Relaxed structures from a DFT study of the reaction O-H* + O-Ti(C5Me5)(OMe)2* → (O)2Ti(C5Me5)(OMe)* + MeOH (later ligand exchange; following O-H* + Ti(C5Me5)(OMe)3 → O-Ti(C5Me5)(OMe)2* + MeOH; the grafted Ti is bonded to one O of the surface) on amorphous SiO2 with 4.1 OH per nm²

They can include metastable forms, forms that only their symmetry keeps from distorting, and reference structures, such as a clean host or a free molecule. Many lattices were held, and may come from another functional. Learned potentials proposed many of the starting structures, and made any amorphous part.

A slab (12 C, 32 H, 62 O, 29 Si and 1 Ti atoms), relaxed in r2SCAN+rVV10 with the first 34 atoms held:
136
Lattice="12.0481 0 0 -0.1842 12.0409 0 0 0 27.5" pbc="T T F"
H 6.495 8.504 6
H 1.397 2.37 6.221
H 5.891 4.253 6.189
H 11.44 11.547 6.235
O 0.269 11.591 6.618
O 0.771 2.226 6.933
O 8.161 3.645 7.092
H 10.633 4.226 7.212
Si 6.606 3.958 7.436
Si 6.571 8.685 7.449
Si 0.771 0.764 7.654
O 7.192 10.182 7.743
H 2.94 4.14 7.884
Si 9.444 3.98 8.027
O 5.941 2.668 8.148
O 7.549 7.546 8.092
O 5.076 8.57 8.086
O 2.237 0.405 8.21
O 6.488 5.182 8.481
O 9.145 0.083 8.704
O 11.695 0.874 8.784
O 9.067 5.368 8.81
O 3.884 10.753 8.875
O 9.703 2.679 8.951
Si 7.654 6.183 8.968
Si 7.948 10.878 9
Si 3.326 0.06 9.347
Si 10.2 1.178 9.301
Si 4.285 9.267 9.312
O 8.806 9.659 9.647
O 2.968 8.441 9.835
O 6.863 11.426 10.101
O 5.329 9.28 10.562
O 2.308 11.819 10.685
Si 3.024 4.298 9.326
O 3.063 5.897 9.432
O 4.476 1.158 9.66
Si 5.368 2.51 9.669
O 4.383 3.737 9.996
O 1.804 3.624 10.157
O 7.32 6.421 10.536
Si 2.867 7.011 10.553
O 6.533 2.619 10.805
O 10.35 1.099 10.903
O 1.414 6.752 11.225
Si 9.193 9.478 11.217
O 10.673 10.02 11.498
O 11.729 3.278 11.552
O 4.137 7.026 11.578
Si 1.296 3.324 11.67
O 9.006 7.962 11.714
Si 7.104 11.492 11.707
O 9.04 3.185 11.774
Si 10.45 2.366 11.921
Si 4.966 8.398 11.91
O 7.967 0.861 12.038
Si 7.61 2.434 12.008
Si 7.663 7.081 11.964
Si 2.003 0.29 12.135
O 8.162 10.351 12.106
O 1.961 1.926 12.207
O 0.32 11.816 12.38
O 6.408 7.986 12.499
O 1.693 4.58 12.654
Si 1.173 6.133 12.71
O 5.858 11.334 12.729
Si 11.403 10.608 12.816
O 3.978 9.258 12.851
O 7.955 6.035 13.158
O 11.701 6.196 13.274
O 2.757 11.624 13.263
O 10.71 1.842 13.416
O 0.218 9.356 13.364
O 7.113 2.766 13.513
O 1.959 7.218 13.647
Si 3.369 10.278 13.95
O 10.33 11.242 13.873
Si 1.161 8.471 14.339
Si 5.946 11.288 14.382
Si 10.295 0.712 14.501
H 8.009 10.422 14.529
Si 8.294 6.412 14.715
O 9.732 7.178 14.735
O 8.727 0.961 14.817
H 2.628 2.729 14.849
H 3.829 5.626 14.834
Si 11.228 6.575 14.807
Si 7.366 1.864 14.872
O 2.284 9.496 14.879
O 7.118 10.267 14.871
O 4.562 10.687 14.941
O 6.204 0.743 14.957
H 1.841 1.151 15.13
H 7.02 8.221 15.166
O 7.137 7.289 15.407
O 0.163 7.756 15.403
C 2.086 2.119 15.579
O 8.487 5.045 15.589
O 11.277 5.262 15.733
O 11.187 0.837 15.826
H 9.431 4.868 15.779
H 11.8 1.616 15.909
O 2.159 5.221 15.946
C 3.465 5.734 15.86
O 0.884 2.762 15.972
H 7.608 3.698 16.054
H 3.478 6.798 16.122
O 7.256 2.791 16.172
H 2.736 1.935 16.443
H 4.135 5.188 16.532
Ti 0.711 4.482 16.666
H 10.179 2.521 17.708
H 9.763 6.171 17.897
H 11.043 7.389 17.889
H 1.317 7.647 17.899
H 9.346 4.03 18.1
H 0.176 1.355 18.249
H 3.504 3.341 18.377
C 10.132 3.347 18.425
C 10.653 6.519 18.425
C 11.446 4.042 18.577
C 11.681 5.448 18.556
H 2.774 6.919 18.579
H 1.874 1.627 18.66
C 1.031 5.664 18.687
C 1.693 7.002 18.699
C 0.65 3.392 18.756
C 1.663 4.389 18.813
C 0.849 1.922 18.897
H 3.717 5.022 18.863
C 3.117 4.128 19.031
H 9.808 2.913 19.378
H 10.331 6.864 19.414
H 1.507 7.519 19.647
H 0.652 1.609 19.929
H 3.298 3.802 20.061

A slab (12 C, 32 H, 62 O, 29 Si and 1 Ti atoms), relaxed in r2SCAN+rVV10 with the first 34 atoms held:
136
Lattice="12.0481 0 0 -0.1842 12.0409 0 0 0 27.5" pbc="T T F"
H 6.495 8.504 6
H 1.397 2.37 6.221
H 5.891 4.253 6.189
H 11.44 11.547 6.235
O 0.269 11.591 6.618
O 0.771 2.226 6.933
O 8.161 3.645 7.092
H 10.633 4.226 7.212
Si 6.606 3.958 7.436
Si 6.571 8.685 7.449
Si 0.771 0.764 7.654
O 7.192 10.182 7.743
H 2.94 4.14 7.884
Si 9.444 3.98 8.027
O 5.941 2.668 8.148
O 7.549 7.546 8.092
O 5.076 8.57 8.086
O 2.237 0.405 8.21
O 6.488 5.182 8.481
O 9.145 0.083 8.704
O 11.695 0.874 8.784
O 9.067 5.368 8.81
O 3.884 10.753 8.875
O 9.703 2.679 8.951
Si 7.654 6.183 8.968
Si 7.948 10.878 9
Si 3.326 0.06 9.347
Si 10.2 1.178 9.301
Si 4.285 9.267 9.312
O 8.806 9.659 9.647
O 2.968 8.441 9.835
O 6.863 11.426 10.101
O 5.329 9.28 10.562
O 2.308 11.819 10.685
Si 3.025 4.299 9.326
O 3.061 5.897 9.434
O 4.475 1.159 9.66
Si 5.368 2.51 9.669
O 4.384 3.738 9.996
O 1.805 3.624 10.157
O 7.319 6.422 10.536
Si 2.867 7.012 10.555
O 6.533 2.618 10.806
O 10.351 1.098 10.903
O 1.416 6.754 11.23
Si 9.194 9.477 11.216
O 11.729 3.28 11.549
O 10.675 10.017 11.497
O 4.137 7.026 11.579
Si 1.296 3.324 11.669
O 9.006 7.96 11.713
Si 7.105 11.491 11.707
O 9.04 3.185 11.77
Si 10.45 2.366 11.918
Si 4.965 8.399 11.91
O 7.97 0.86 12.038
Si 7.612 2.432 12.007
Si 7.662 7.082 11.964
Si 2.003 0.29 12.136
O 8.164 10.35 12.106
O 1.959 1.926 12.207
O 0.321 11.814 12.379
O 6.408 7.989 12.499
O 1.691 4.579 12.656
Si 1.173 6.133 12.714
O 5.86 11.333 12.73
Si 11.405 10.605 12.815
O 3.976 9.259 12.85
O 7.949 6.037 13.159
O 11.701 6.196 13.277
O 2.757 11.626 13.265
O 10.709 1.844 13.413
O 0.22 9.353 13.362
O 7.12 2.763 13.514
O 1.96 7.214 13.655
Si 3.368 10.279 13.95
O 10.332 11.24 13.871
Si 1.16 8.47 14.342
Si 5.948 11.286 14.382
Si 10.3 0.711 14.498
H 8.011 10.423 14.533
Si 8.289 6.417 14.714
O 9.727 7.185 14.729
O 8.733 0.958 14.821
H 2.558 2.744 14.765
Si 11.221 6.58 14.807
Si 7.371 1.862 14.872
O 2.283 9.498 14.879
O 7.119 10.265 14.871
O 4.563 10.687 14.94
O 6.209 0.741 14.957
H 3.823 5.759 15.022
H 7.021 8.23 15.167
H 1.902 1.156 15.251
O 7.137 7.297 15.409
O 0.158 7.759 15.404
C 2.099 2.18 15.583
O 8.481 5.051 15.589
O 11.257 5.268 15.737
O 11.2 0.839 15.818
H 9.426 4.875 15.778
H 11.81 1.62 15.898
O 0.876 2.784 15.978
H 7.606 3.7 16.049
O 2.122 5.263 16.045
C 3.398 5.851 16.026
O 7.261 2.79 16.17
H 3.334 6.915 16.279
H 2.806 2.135 16.421
Ti 0.664 4.486 16.703
H 4.06 5.351 16.74
H 10.08 2.524 17.624
H 9.665 6.15 17.897
H 10.953 7.358 17.89
H 1.246 7.615 17.99
H 9.242 4.014 18.074
H 0.07 1.329 18.216
C 10.027 3.32 18.375
H 3.42 3.37 18.418
C 10.554 6.495 18.429
C 11.338 4.011 18.566
C 11.574 5.416 18.575
H 1.76 1.592 18.66
C 0.537 3.356 18.769
C 0.918 5.629 18.756
H 2.661 6.892 18.758
C 1.574 6.97 18.811
C 0.732 1.883 18.885
C 1.546 4.352 18.877
C 2.994 4.085 19.129
H 3.588 4.998 19.074
H 9.699 2.844 19.306
H 10.228 6.85 19.413
H 1.325 7.485 19.745
H 0.516 1.552 19.908
H 3.137 3.66 20.128

A slab (12 C, 32 H, 62 O, 29 Si and 1 Ti atoms), relaxed in r2SCAN+rVV10 with the first 34 atoms held:
136
Lattice="12.0481 0 0 -0.1842 12.0409 0 0 0 27.5" pbc="T T F"
H 6.495 8.504 6
H 1.397 2.37 6.221
H 5.891 4.253 6.189
H 11.44 11.547 6.236
O 0.269 11.59 6.618
O 0.771 2.226 6.933
O 8.161 3.645 7.092
H 10.634 4.226 7.212
Si 6.606 3.958 7.436
Si 6.571 8.685 7.449
Si 0.771 0.764 7.654
O 7.192 10.182 7.744
H 2.94 4.14 7.884
Si 9.444 3.98 8.027
O 5.941 2.668 8.148
O 7.549 7.546 8.092
O 5.076 8.57 8.086
O 2.237 0.405 8.21
O 6.488 5.182 8.481
O 9.145 0.083 8.704
O 11.695 0.874 8.784
O 9.067 5.368 8.81
O 3.884 10.753 8.875
O 9.703 2.679 8.951
Si 7.654 6.183 8.968
Si 7.948 10.878 9
Si 3.326 0.06 9.346
Si 10.2 1.178 9.301
Si 4.285 9.267 9.312
O 8.806 9.659 9.647
O 2.968 8.441 9.835
O 6.863 11.426 10.101
O 5.329 9.28 10.562
O 2.308 11.819 10.685
Si 3.023 4.299 9.326
O 3.058 5.898 9.435
O 4.475 1.159 9.661
Si 5.368 2.512 9.67
O 4.382 3.738 9.996
O 1.803 3.623 10.157
O 7.322 6.42 10.537
Si 2.864 7.012 10.556
O 6.531 2.622 10.808
O 10.352 1.1 10.903
O 1.412 6.755 11.232
Si 9.194 9.478 11.217
O 10.674 10.018 11.496
O 11.729 3.281 11.553
O 4.135 7.027 11.58
Si 1.297 3.325 11.67
O 9.006 7.962 11.714
Si 7.106 11.493 11.706
O 9.041 3.187 11.772
Si 10.451 2.367 11.919
Si 4.966 8.399 11.91
O 7.97 0.862 12.033
Si 7.612 2.434 12.007
Si 7.664 7.081 11.965
Si 2.003 0.291 12.134
O 8.163 10.352 12.106
O 1.96 1.927 12.205
O 0.322 11.815 12.378
O 6.408 7.985 12.499
O 1.695 4.58 12.655
Si 1.173 6.133 12.716
O 5.861 11.339 12.731
Si 11.407 10.605 12.812
O 3.98 9.261 12.852
O 7.957 6.038 13.162
O 11.705 6.191 13.289
O 2.758 11.627 13.262
O 10.71 1.842 13.414
O 0.224 9.353 13.358
O 7.122 2.763 13.516
O 1.961 7.218 13.652
Si 3.37 10.282 13.95
O 10.338 11.237 13.873
Si 1.163 8.474 14.341
Si 5.948 11.291 14.384
Si 10.301 0.709 14.497
H 8.011 10.432 14.548
Si 8.294 6.419 14.718
O 9.733 7.183 14.738
O 8.732 0.945 14.811
H 2.631 2.787 14.84
Si 11.229 6.581 14.819
Si 7.377 1.86 14.872
H 3.824 5.736 14.904
O 2.285 9.501 14.88
O 7.116 10.267 14.874
O 4.562 10.693 14.941
O 6.21 0.744 14.962
H 1.841 1.201 15.064
H 7.02 8.231 15.16
O 7.137 7.3 15.406
O 0.163 7.766 15.407
C 2.084 2.153 15.546
O 8.484 5.057 15.598
O 11.195 0.842 15.821
H 9.427 4.884 15.796
O 11.272 5.278 15.761
H 11.804 1.624 15.899
C 3.438 5.814 15.925
O 0.88 2.783 15.954
H 7.623 3.699 16.05
O 2.151 5.249 15.978
O 7.287 2.786 16.173
H 3.403 6.874 16.201
H 2.728 1.938 16.407
H 4.116 5.286 16.602
Ti 0.706 4.487 16.682
H 10.186 2.489 17.706
H 9.761 6.143 17.954
H 11.037 7.363 17.974
H 1.315 7.621 17.956
H 9.352 3.992 18.117
H 0.183 1.323 18.226
H 3.525 3.374 18.291
C 10.141 3.307 18.433
C 10.651 6.48 18.489
H 1.889 1.594 18.604
C 11.454 4.002 18.589
C 11.683 5.409 18.593
H 2.768 6.898 18.648
C 1.032 5.629 18.725
C 0.662 3.354 18.751
C 1.67 4.355 18.823
C 1.685 6.972 18.756
C 0.869 1.883 18.866
H 3.719 5.004 18.935
C 3.128 4.091 19.017
H 9.821 2.862 19.382
H 10.329 6.799 19.487
H 1.483 7.48 19.705
H 0.694 1.556 19.898
H 3.312 3.669 20.011

A slab (12 C, 32 H, 62 O, 29 Si and 1 Ti atoms), relaxed in r2SCAN+rVV10 with the first 34 atoms held:
136
Lattice="12.0481 0 0 -0.1842 12.0409 0 0 0 27.5" pbc="T T F"
H 6.495 8.504 6
H 1.397 2.37 6.221
H 5.891 4.253 6.189
H 11.44 11.547 6.235
O 0.269 11.591 6.618
O 0.771 2.226 6.933
O 8.161 3.645 7.092
H 10.633 4.226 7.212
Si 6.606 3.958 7.436
Si 6.571 8.685 7.449
Si 0.771 0.764 7.654
O 7.192 10.182 7.743
H 2.94 4.14 7.884
Si 9.444 3.98 8.027
O 5.941 2.668 8.148
O 7.549 7.546 8.092
O 5.076 8.57 8.086
O 2.237 0.405 8.21
O 6.488 5.182 8.481
O 9.145 0.083 8.704
O 11.695 0.874 8.784
O 9.067 5.368 8.81
O 3.884 10.753 8.875
O 9.703 2.679 8.951
Si 7.654 6.183 8.968
Si 7.948 10.878 9
Si 3.326 0.06 9.347
Si 10.2 1.178 9.301
Si 4.285 9.267 9.312
O 8.806 9.659 9.647
O 2.968 8.441 9.835
O 6.863 11.426 10.101
O 5.329 9.28 10.562
O 2.308 11.819 10.685
Si 3.023 4.299 9.327
O 3.057 5.897 9.436
O 4.475 1.159 9.661
Si 5.368 2.511 9.669
O 4.383 3.739 9.995
O 1.805 3.621 10.158
O 7.321 6.421 10.536
Si 2.863 7.012 10.557
O 6.532 2.62 10.806
O 10.352 1.099 10.903
O 1.413 6.755 11.234
Si 9.194 9.477 11.217
O 10.675 10.018 11.497
O 11.729 3.281 11.552
O 4.136 7.027 11.579
Si 1.296 3.325 11.671
O 9.006 7.961 11.713
Si 7.106 11.492 11.707
O 9.04 3.186 11.771
Si 10.45 2.367 11.919
Si 4.966 8.399 11.91
O 7.969 0.861 12.036
Si 7.612 2.434 12.007
Si 7.663 7.081 11.965
Si 2.003 0.29 12.135
O 8.164 10.35 12.106
O 1.959 1.926 12.207
O 0.322 11.813 12.38
O 6.408 7.986 12.499
O 1.694 4.579 12.656
Si 1.174 6.133 12.718
O 5.861 11.335 12.731
Si 11.405 10.604 12.815
O 3.979 9.26 12.852
O 7.956 6.04 13.162
O 11.706 6.189 13.292
O 2.759 11.626 13.263
O 10.709 1.843 13.413
O 0.219 9.352 13.363
O 7.121 2.763 13.515
O 1.961 7.216 13.656
O 10.335 11.239 13.873
Si 3.37 10.28 13.95
Si 1.162 8.472 14.344
Si 5.948 11.289 14.383
Si 10.301 0.711 14.498
H 8.011 10.426 14.537
Si 8.294 6.419 14.718
O 9.734 7.182 14.738
O 8.733 0.954 14.817
H 2.634 2.784 14.84
Si 11.229 6.578 14.821
Si 7.374 1.862 14.872
O 2.284 9.5 14.88
O 7.119 10.266 14.871
O 4.564 10.689 14.941
O 6.209 0.742 14.959
H 3.832 5.791 15.018
H 1.87 1.192 15.109
H 7.023 8.233 15.163
O 7.14 7.301 15.408
O 0.165 7.761 15.411
C 2.096 2.162 15.563
O 8.482 5.054 15.594
O 11.199 0.844 15.819
H 9.425 4.88 15.792
O 11.267 5.274 15.761
H 11.811 1.626 15.891
O 0.881 2.785 15.948
H 7.611 3.7 16.05
O 2.135 5.268 16.035
C 3.397 5.887 16.018
O 7.27 2.789 16.172
H 3.304 6.952 16.255
H 2.742 1.984 16.431
Ti 0.685 4.478 16.699
H 4.066 5.413 16.743
H 10.134 2.469 17.666
H 9.715 6.117 17.961
H 10.998 7.329 17.964
H 1.301 7.585 18.028
H 9.3 3.974 18.076
H 0.132 1.29 18.189
H 3.485 3.372 18.301
C 10.081 3.283 18.397
C 10.609 6.454 18.49
H 1.824 1.552 18.628
C 11.396 3.97 18.576
C 11.633 5.376 18.601
H 2.729 6.842 18.749
C 0.597 3.314 18.752
C 0.981 5.585 18.762
C 1.644 6.922 18.828
C 0.796 1.841 18.858
C 1.61 4.306 18.854
C 3.064 4.031 19.066
H 3.652 4.949 19.069
H 9.747 2.834 19.339
H 10.293 6.787 19.486
H 1.419 7.42 19.778
H 0.584 1.505 19.88
H 3.223 3.537 20.031

A slab (12 C, 32 H, 62 O, 29 Si and 1 Ti atoms), relaxed in r2SCAN+rVV10 with the first 34 atoms held:
136
Lattice="12.0481 0 0 -0.1842 12.0409 0 0 0 27.5" pbc="T T F"
H 6.495 8.504 6
H 1.397 2.37 6.221
H 5.891 4.253 6.189
H 11.44 11.547 6.236
O 0.269 11.59 6.618
O 0.771 2.226 6.933
O 8.161 3.645 7.092
H 10.634 4.226 7.212
Si 6.606 3.958 7.436
Si 6.571 8.685 7.449
Si 0.771 0.764 7.654
O 7.192 10.182 7.744
H 2.94 4.14 7.884
Si 9.444 3.98 8.027
O 5.941 2.668 8.148
O 7.549 7.546 8.092
O 5.076 8.57 8.086
O 2.237 0.405 8.21
O 6.488 5.182 8.481
O 9.145 0.083 8.704
O 11.695 0.874 8.784
O 9.067 5.368 8.81
O 3.884 10.753 8.875
O 9.703 2.679 8.951
Si 7.654 6.183 8.968
Si 7.948 10.878 9
Si 3.326 0.06 9.346
Si 10.2 1.178 9.301
Si 4.285 9.267 9.312
O 8.806 9.659 9.647
O 2.968 8.441 9.835
O 6.863 11.426 10.101
O 5.329 9.28 10.562
O 2.308 11.819 10.685
Si 3.024 4.298 9.326
O 3.06 5.897 9.433
O 4.475 1.159 9.662
Si 5.368 2.512 9.67
O 4.383 3.739 9.996
O 1.804 3.623 10.157
O 7.32 6.421 10.536
Si 2.866 7.011 10.554
O 6.532 2.62 10.807
O 10.353 1.101 10.903
O 1.414 6.753 11.228
Si 9.193 9.478 11.217
O 10.673 10.021 11.497
O 11.73 3.282 11.556
O 4.136 7.025 11.579
Si 1.297 3.325 11.67
O 9.006 7.962 11.715
Si 7.105 11.492 11.707
O 9.04 3.187 11.772
Si 10.45 2.368 11.92
Si 4.966 8.398 11.909
O 7.971 0.861 12.034
Si 7.612 2.433 12.006
Si 7.663 7.081 11.964
Si 2.003 0.29 12.134
O 8.162 10.35 12.106
O 1.96 1.926 12.206
O 0.322 11.814 12.38
O 6.408 7.984 12.5
O 1.696 4.58 12.655
Si 1.174 6.132 12.713
O 5.86 11.337 12.731
Si 11.404 10.606 12.815
O 3.978 9.258 12.851
O 7.956 6.036 13.159
O 11.705 6.191 13.282
O 2.759 11.626 13.262
O 10.707 1.843 13.415
O 0.217 9.352 13.362
O 7.121 2.761 13.514
O 1.961 7.217 13.65
Si 3.369 10.279 13.948
O 10.335 11.24 13.875
Si 1.161 8.47 14.34
Si 5.946 11.289 14.384
Si 10.296 0.711 14.499
H 8.01 10.433 14.547
Si 8.295 6.414 14.715
O 9.734 7.177 14.737
O 8.727 0.947 14.813
H 2.635 2.758 14.828
Si 11.23 6.574 14.813
Si 7.371 1.86 14.872
H 3.812 5.792 14.949
O 2.282 9.499 14.877
O 7.116 10.266 14.875
O 4.561 10.688 14.941
O 6.204 0.743 14.961
H 1.866 1.172 15.109
H 7.023 8.226 15.159
O 7.141 7.296 15.407
O 0.165 7.756 15.406
C 2.1 2.142 15.558
O 8.483 5.049 15.592
O 11.273 5.264 15.745
O 11.186 0.847 15.825
H 9.427 4.869 15.782
H 11.809 1.619 15.897
O 0.891 2.772 15.95
H 7.616 3.697 16.05
O 2.147 5.251 16.007
C 3.425 5.837 15.97
O 7.274 2.786 16.172
H 3.374 6.888 16.274
H 2.752 1.964 16.421
H 4.111 5.302 16.635
Ti 0.697 4.473 16.683
H 10.073 2.572 17.64
H 9.781 6.217 17.914
H 11.1 7.391 17.94
H 1.387 7.576 18.004
H 9.291 4.094 18.086
H -0.002 1.315 18.235
H 3.434 3.228 18.353
C 10.053 3.373 18.386
C 10.677 6.526 18.457
H 1.723 1.52 18.558
C 11.389 4.02 18.563
C 11.667 5.418 18.579
C 0.57 3.326 18.742
C 1.021 5.586 18.74
H 2.802 6.792 18.711
C 1.612 4.29 18.839
C 1.721 6.903 18.8
C 0.723 1.848 18.853
H 3.681 4.863 18.961
C 3.056 3.975 19.057
H 9.716 2.917 19.323
H 10.356 6.864 19.449
H 1.518 7.404 19.753
H 0.57 1.53 19.891
H 3.214 3.571 20.062

A slab (12 C, 32 H, 62 O, 29 Si and 1 Ti atoms), relaxed in r2SCAN+rVV10 with the first 34 atoms held:
136
Lattice="12.0481 0 0 -0.1842 12.0409 0 0 0 27.5" pbc="T T F"
H 6.495 8.504 6
H 1.397 2.37 6.221
H 5.891 4.253 6.189
H 11.44 11.547 6.236
O 0.269 11.59 6.618
O 0.771 2.226 6.933
O 8.161 3.645 7.092
H 10.634 4.226 7.212
Si 6.606 3.958 7.436
Si 6.571 8.685 7.449
Si 0.771 0.764 7.654
O 7.192 10.182 7.744
H 2.94 4.14 7.884
Si 9.444 3.98 8.027
O 5.941 2.668 8.148
O 7.549 7.546 8.092
O 5.076 8.57 8.086
O 2.237 0.405 8.21
O 6.488 5.182 8.481
O 9.145 0.083 8.704
O 11.695 0.874 8.784
O 9.067 5.368 8.81
O 3.884 10.753 8.875
O 9.703 2.679 8.951
Si 7.654 6.183 8.968
Si 7.948 10.878 9
Si 3.326 0.06 9.346
Si 10.2 1.178 9.301
Si 4.285 9.267 9.312
O 8.806 9.659 9.647
O 2.968 8.441 9.835
O 6.863 11.426 10.101
O 5.329 9.28 10.562
O 2.308 11.819 10.685
Si 3.036 4.288 9.313
O 3.054 5.887 9.409
O 4.464 1.164 9.655
Si 5.359 2.51 9.661
O 4.398 3.752 9.993
O 1.832 3.549 10.105
O 7.32 6.421 10.532
Si 2.848 7.001 10.527
O 6.511 2.583 10.799
O 10.333 1.114 10.9
O 1.37 6.731 11.145
Si 9.15 9.506 11.258
O 11.724 3.315 11.431
Si 1.291 3.297 11.612
O 4.114 7.006 11.558
O 8.984 3.223 11.674
O 8.994 7.974 11.716
O 10.552 10.12 11.741
Si 7.055 11.507 11.71
Si 10.417 2.451 11.825
Si 4.955 8.372 11.898
Si 7.592 2.438 11.994
Si 7.663 7.073 11.962
Si 1.982 0.256 12.14
O 7.946 0.859 12.082
O 8.061 10.328 12.123
O 1.909 1.898 12.209
O 0.317 11.766 12.424
O 6.39 7.951 12.499
O 1.727 4.567 12.559
Si 1.14 6.098 12.626
O 5.785 11.355 12.705
O 3.972 9.217 12.855
Si 11.326 10.709 13.044
O 7.97 6.015 13.136
O 11.692 6.032 13.232
O 10.649 2.022 13.331
O 2.723 11.565 13.266
O 7.088 2.81 13.486
O 1.872 7.248 13.53
O -0.009 9.388 13.681
Si 3.327 10.21 13.952
O 10.468 11.561 14.169
Si 1.061 8.384 14.393
Si 5.899 11.286 14.354
Si 10.344 1.11 14.617
H 7.986 10.51 14.6
H 3.342 4.578 14.683
Si 8.314 6.327 14.706
H 2.941 1.896 14.804
Si 11.25 6.257 14.808
O 9.799 6.978 14.777
O 6.214 0.739 14.912
Si 7.287 1.949 14.877
O 2.239 9.408 14.87
O 7.082 10.284 14.854
O 4.524 10.67 14.93
O 8.756 1.231 14.961
H 7.067 8.175 15.12
O 7.212 7.263 15.411
O 0.222 7.425 15.425
O 8.4 4.928 15.542
C 2.851 4.773 15.643
O 11.155 4.843 15.575
O 1.651 4.055 15.703
H 9.342 4.668 15.667
H 2.661 5.849 15.727
H 3.393 0.511 15.846
C 2.957 1.511 15.827
O 11.247 1.753 15.774
H 1.049 0.927 15.883
O 6.918 2.864 16.141
H 7.338 3.748 16.084
O 1.643 1.486 16.402
H 3.569 2.166 16.443
Ti 0.158 3.383 16.438
H 3.534 4.474 16.447
H 9.294 1.939 17.593
H 9.451 5.618 17.747
H 1.229 6.5 17.651
H 10.913 6.613 17.713
H 11.2 0.469 18.105
H 8.712 3.535 18.061
C 10.408 5.797 18.236
C 9.411 2.741 18.326
C 11.257 4.578 18.31
C 10.816 3.231 18.39
H 3.198 3.424 18.431
C 0.625 4.589 18.438
H 2.532 5.585 18.422
C 1.468 5.819 18.473
C 11.956 2.409 18.595
C 1.057 3.249 18.633
H 0.834 0.472 18.65
H 2.618 1.776 18.695
C 11.906 0.935 18.797
C 2.449 2.822 18.951
H 9.101 2.339 19.297
H 10.194 6.153 19.252
H 1.296 6.369 19.406
H 11.57 0.705 19.815
H 2.638 2.937 20.025

A slab (12 C, 32 H, 62 O, 29 Si and 1 Ti atoms), relaxed in r2SCAN+rVV10 with the first 34 atoms held:
136
Lattice="12.0481 0 0 -0.1842 12.0409 0 0 0 27.5" pbc="T T F"
H 6.495 8.504 6
H 1.397 2.37 6.221
H 5.891 4.253 6.189
H 11.44 11.547 6.235
O 0.269 11.591 6.618
O 0.771 2.226 6.933
O 8.161 3.645 7.092
H 10.633 4.226 7.212
Si 6.606 3.958 7.436
Si 6.571 8.685 7.449
Si 0.771 0.764 7.654
O 7.192 10.182 7.743
H 2.94 4.14 7.884
Si 9.444 3.98 8.027
O 5.941 2.668 8.148
O 7.549 7.546 8.092
O 5.076 8.57 8.086
O 2.237 0.405 8.21
O 6.488 5.182 8.481
O 9.145 0.083 8.704
O 11.695 0.874 8.784
O 9.067 5.368 8.81
O 3.884 10.753 8.875
O 9.703 2.679 8.951
Si 7.654 6.183 8.968
Si 7.948 10.878 9
Si 3.326 0.06 9.347
Si 10.2 1.178 9.301
Si 4.285 9.267 9.312
O 8.806 9.659 9.647
O 2.968 8.441 9.835
O 6.863 11.426 10.101
O 5.329 9.28 10.562
O 2.308 11.819 10.685
Si 3.023 4.298 9.326
O 3.059 5.897 9.434
O 4.475 1.159 9.66
Si 5.368 2.511 9.669
O 4.383 3.738 9.995
O 1.804 3.622 10.157
O 7.322 6.421 10.536
Si 2.865 7.011 10.555
O 6.533 2.62 10.805
O 10.351 1.099 10.903
O 1.414 6.753 11.23
Si 9.194 9.478 11.217
O 10.675 10.018 11.498
O 11.73 3.279 11.552
O 4.137 7.026 11.578
Si 1.297 3.323 11.67
O 9.007 7.962 11.714
Si 7.105 11.492 11.706
O 9.04 3.186 11.772
Si 10.45 2.366 11.92
Si 4.967 8.398 11.91
O 7.968 0.861 12.038
Si 7.611 2.435 12.007
Si 7.665 7.081 11.965
Si 2.003 0.289 12.135
O 8.164 10.352 12.105
O 1.96 1.925 12.206
O 0.322 11.812 12.382
O 6.409 7.986 12.499
O 1.696 4.578 12.654
Si 1.174 6.131 12.714
O 5.859 11.334 12.729
Si 11.403 10.605 12.817
O 3.979 9.258 12.852
O 7.958 6.037 13.16
O 11.705 6.189 13.285
O 2.759 11.624 13.263
O 10.708 1.842 13.414
O 0.216 9.352 13.368
O 7.116 2.766 13.513
O 1.961 7.216 13.652
O 10.329 11.24 13.871
Si 3.369 10.278 13.95
Si 1.161 8.469 14.343
Si 5.947 11.288 14.382
Si 10.295 0.71 14.498
H 8.009 10.422 14.524
Si 8.297 6.413 14.717
O 9.736 7.176 14.74
O 8.728 0.96 14.818
H 2.63 2.719 14.819
Si 11.231 6.571 14.817
Si 7.367 1.864 14.871
H 3.841 5.663 14.922
O 2.284 9.497 14.88
O 7.12 10.268 14.87
O 4.563 10.688 14.941
O 6.205 0.743 14.955
H 1.854 1.141 15.128
H 7.024 8.226 15.164
O 7.141 7.294 15.407
O 0.166 7.753 15.41
C 2.093 2.118 15.56
O 8.485 5.047 15.592
O 11.275 5.261 15.749
O 11.191 0.837 15.821
H 9.428 4.87 15.787
H 11.809 1.613 15.894
O 0.888 2.762 15.944
C 3.436 5.794 15.93
O 2.147 5.237 15.988
H 7.607 3.699 16.053
O 7.257 2.791 16.171
H 3.402 6.865 16.154
H 2.746 1.953 16.425
H 4.1 5.297 16.645
Ti 0.701 4.463 16.677
H 10.147 2.477 17.676
H 9.75 6.127 17.94
H 11.034 7.338 17.962
H 1.282 7.595 18.003
H 9.323 3.985 18.096
H 0.133 1.29 18.208
H 3.5 3.325 18.305
C 10.105 3.291 18.408
C 10.64 6.458 18.478
H 1.837 1.546 18.6
C 11.424 3.975 18.573
C 11.664 5.38 18.585
H 2.757 6.845 18.61
C 0.625 3.316 18.742
C 1.014 5.588 18.728
C 1.641 4.308 18.826
C 1.68 6.923 18.768
C 0.817 1.843 18.855
C 3.095 4.035 19.034
H 3.689 4.947 18.969
H 9.779 2.842 19.353
H 10.318 6.782 19.474
H 1.524 7.408 19.738
H 0.633 1.515 19.885
H 3.267 3.602 20.025
